First-principles data

At the GW (G0W0@r²SCAN) level, alpha-zinc pyrovanadate shows a calculated energy gap of 4.56 eV.
At the hybrid DFT (HSE06) level, Eu2CsF8 (Cmmm) shows a calculated energy gap of 0.00 eV.
At the DFT (r2SCAN) level, K2GeO2S (C2/m) shows a calculated energy gap of 3.54 eV.
According to hybrid DFT (HSE06), CsVF6 (R-3m) has a calculated energy gap of 5.09 eV.
According to hybrid DFT (HSE06), U2AgK2Se6 (C2/m) has a calculated energy gap of 0.47 eV.
According to DFT (r2SCAN), GaZn2Ir4Ge (P4/mmm) has a calculated energy gap of 0.00 eV.
According to hybrid DFT (HSE06), Na3Pu2SnS6 (C2/m) has a calculated energy gap of 0.00 eV.
At the hybrid DFT (HSE06) level, NpHgS2 (P-3m1) shows a calculated energy gap of 1.08 eV.